Computed values

- TaNbVO6 (P-31c): r2SCAN+U energy above the ground-state hull 39 meV/atom, mass per unit volume 6.95 g/cm³, formation enthalpy with spin-orbit coupling -2.912 eV/atom
- IrPdZn4 (C2/m): r²SCAN Ir 5d partial density of states at the Fermi level per eV per Ir atom 0.45, Pd 4d partial density of states at the Fermi level per eV per Pd atom 0.15, Zn 3d partial density of states at the Fermi level per eV per Zn atom 0.009